crystal	space group	system	theory	remark	result
a-InGaO (In:Ga = 3:1)	-	O atom (bonded to 4 In; 3.53 Å from the defect) at interstitial H (charge -1; as a hydroxyl; nearest metals Ga at 2.5 Å, Ga at 2.5 Å, In at 2.5 Å, In at 2.6 Å and In at 2.7 Å)	HSE06 on r²SCAN geometries	such values missed their lab check; a learned potential made the glass; metals trap two of the electrons, and in HSE06 such forms are almost never as stable as charge +1	nuclear quadrupole coupling constant C_Q of ¹⁷O 3.33 MHz
the reaction cyclo[CH(SiCl)CHCHCHCH]* → (Cp)* + SiCl* on Si-terminated ZrSi2(021) (axes c < a < b)	-	-	optB88-vdW//rev-vdW-DF2	not checked against measurements	ΔE of reaction with adsorbates at infinite separation -0.56 eV
cubic Y2O3	Ia-3	interstitial Cl, in the lowest form on its migration path	DFT-PBEsol	a rival form or path lies close; not checked against measurements	lowest of the three principal elastic dipole components, charge -1, Fermi level pinned to the VBM (positive = lattice dilation) 7.8 eV; median eigenvalue of P_ij for q = -1 and E_F = E_v (positive = lattice expansion) 15.4 eV; maximum principal elastic dipole, charge -1, E_F − E_VBM = 0 (positive for expansion) 25.1 eV
α-cristobalite SiO2(101) with 4.9 single silanols per nm²	-	Al atom (in C12H31AlN3; bonded to 3 N, and to O of the surface) of reacted Al(NEt2)3 (turned into C12H31AlN3 (with H from the slab, on O)), coverage 0.61 per nm²	r²SCAN ΔSCF on r²SCAN+rVV10 geometries	its lab check passed, but had no case like this; its calibration, in a metal, may not carry over; other products may be lower	BE(Al 2p3/2) relative to E_vac of the surface prior to adsorption (single-line experimental calibration) 79.12 eV